Calculations on TaWO5 in C2/c with r2SCAN+U yield a m_h* (∥ c) of 1.4 mₑ and a m_h* (∥ b) of 5.0 mₑ.

Calculations on Ba2Cu2P2Te2O13 in C2/c with r2SCAN meta-GGA yield a m_h* (∥ c) of 2.0 mₑ and a m_h* (⊥ bc plane) of 15 mₑ.

Calculations on Sn5O6 in P21/c with r2SCAN+rVV10 yield an effective hole mass along a direction tilted 7° from the normal to the b–c plane of 0.54 mₑ, a m_h* (∥ b) of 0.67 mₑ and a hole effective mass at 7° from the c axis of 2.7 mₑ.

Calculations on HgMoCl6 in P-1 with r2SCAN+U+rVV10 yield an effective hole mass 3° away from the [110] direction of 3.5 mₑ, an effective hole mass 2° away from the [1−10] direction of 9.7 mₑ and a hole effective mass m_h* at 3° from the (001) normal of 26 mₑ.